{"formula": "Zr₃Pt₂NiGe₃", "sg": "P3m1", "xc": "r²SCAN", "computed band gap [eV]": 0.97}
{"formula": "Bi2InGaC2O2", "sg": "P3m1", "xc": "r²SCAN", "computed band gap [eV]": 0.87}
{"formula": "HfMoZr₄N₆", "sg": "Pm", "xc": "HSE", "computed band gap [eV]": 0.00}
{"formula": "Mg₂LaSmCu₄", "sg": "P-6m2", "case": "+1% uniaxial strain along [0001], other dimensions held", "xc": "HSE", "computed band gap [eV]": 0.00}
{"formula": "C2H6Cl5TaSe", "sg": "Cmc21", "xc": "DSH", "computed band gap [eV]": 4.68}
{"formula": "Ga₄Al₃As₇", "sg": "R3", "xc": "MS0", "computed band gap [eV]": 1.65}
{"formula": "NbB12", "sg": "Fm-3m", "xc": "PBEsol+DMFT", "computed band gap [eV]": 0.00}
{"formula": "W₄Te₇S", "sg": "Pm", "case": "+1.5% biaxial strain in the (001) plane", "xc": "HSEsol", "computed band gap [eV]": 0.00}